Simulation summary

| compound | space group | method | remark | ΔH$_f$ [eV per atom] | lab value |
|---|---|---|---|---|---|
| vanadium monoboride | I4$_1$/amd | r2SCAN | - | -0.91 | VB (Cmcm): formation enthalpy = -138.49 kJ/mol (298 K) |
| Si3P4 | P31c | r2SCAN+D3(BJ)-ATM | doubtful: it includes the strain energy of another functional's geometry | -0.04 | - |
| Al$_3$Ga | C2/m | BLYP | - | 0.05 | - |
| alpha-NaFeO2-type HfSrN$_2$ | - | HSE06 | - | -1.50 | - |
| CuLa$_2$AsS$_5$ | Ima2 | HSE06 | - | -1.47 | - |
| CuLuOTe | P4/nmm | vdW-DF2 | - | -1.86 | - |
| B19 IrMo | Pmma | MACE-MPA-0 (machine-learned potential) | - | -0.33 | - |
| Bi$_2$RbNaS$_4$ | C2 | PBEsol+D3(BJ) | - | -0.81 | - |
| strontium hexafluorogermanate | Fm$\bar{3}$m | r2SCAN+SOC | - | -3.30 | - |
| InPt$_2$Sr$_2$Si | P4mm | PET-OMat-S (machine-learned potential) | - | -0.69 | - |
| cadmium selenide | R3m | SCAN+rVV10 | - | -0.67 | CdSe (P63mc): formation enthalpy = -136.4 kJ/mol |
| Al$_3$IrMg$_2$ | R$\bar{3}$m | vdW-DF-cx | - | -0.37 | - |
| MgSc3C | Pm-3m | r2SCAN-L | - | -0.41 | - |
| Sc$_4$Ge$_2$Br$_3$Cl | Cm | HSE06+D3(BJ) | doubtful: it includes the strain energy of another functional's geometry | -1.66 | - |
| Al$_3$PdRh$_2$Zr$_3$ | P$\bar{6}$2m | OFR2 | - | -0.85 | - |
| In$_4$PAsSb$_2$ | P$\bar{4}$2m | PET-OMAD-S (machine-learned potential) | - | -0.11 | - |
| ZnAgCd$_2$Ba | I4mm | HSE06 | - | -0.24 | - |
| NiCoB$_2$ | Amm2 | HSE06 | - | -0.14 | - |
| Ni$_4$PdW | F$\bar{4}$3m | r2SCAN | - | -0.03 | - |
| LuYLa$_2$O$_6$ | P$\bar{6}$m2 | r2SCAN+D3(BJ) | - | -3.51 | - |
| Ga$_5$Rh$_4$Ru | P4/mmm | r2SCAN+rVV10 | - | -0.69 | - |
| Hf$_3$S$_5$Se | R3 | BEEF-vdW | - | -1.60 | - |
| LaIrBiO6 | P312 | r2SCAN | - | -1.75 | - |
| TaTi$_2$ZrGe$_2$ | P4mm | HSE06 | doubtful: it includes the strain energy of another functional's geometry | -0.66 | - |
| Y3CuZn3Si2 | P-62m | vdW-DF-cx | doubtful: it includes the strain energy of another functional's geometry | -0.63 | - |
| Cr$_4$MnCoSe$_8$ | F$\bar{4}$3m | PBEsol | not the ground state | -0.37 | - |
| Sc3Co6In2Ga | C2/m | HSE06 | - | -0.04 | - |
| Y2LiSb4 | P-4m2 | r2SCAN | - | -0.82 | - |
| CuIrNb$_2$ | P4/mmm | WC | - | -0.20 | - |
| NbInTlNaTe$_4$ | I222 | PET-OMat-S (machine-learned potential) | - | -0.40 | - |
| Mo$_2$BSi | P6$_3$/mmc | SG4 | - | -0.40 | - |
| Zr$_5$Sc | P$\bar{6}$2m | TM | - | -0.02 | - |